Simulation summary

compound, system, theory, remark, ΔE_vac vs. the unmodified surface (referenced to the potential deep in the slab) [eV]
"Si(110), with one H on each top Si atom, after replacing 7.2 H per nm² by F", 1.25 nm² cell, rev-vdW-DF2//r2SCAN+rVV10, r2SCAN+rVV10 missed its lab check on level shifts, 1.25
"Si0.5Ge0.5(100)-2×1 with one H per dimer atom, post-replacement of 0.8 H/nm² with Br", 1.23 nm^2 surface supercell, rev-vdW-DF2//r2SCAN+rVV10, one random arrangement of the alloy; r2SCAN+rVV10 missed its lab check on level shifts, 0.17
"structurally rearranged, initially clean (001) face of monoclinic HfO2 with 11.4 oxygen atoms per square nanometer each replaced by 2 F", 1.05 nm^2 surface supercell, rev-vdW-DF2//r2SCAN+rVV10, "a rebuilt layer, which a real surface needn't reach", -0.44
"HF/α-Al2O3(0001) adsorption system (15.3 molecules nm⁻², initially clean surface)", 1.37 nm^2 surface supercell, RPBE//r2SCAN+rVV10, "a rebuilt layer, which a real surface needn't reach", 1.18
hydroxylated α-cristobalite SiO2(101) (4.9 single silanols/nm²) after adsorption of 0.6 HF/nm², 1.63 nm^2 surface supercell, rev-vdW-DF2//r2SCAN+rVV10, -, 0.15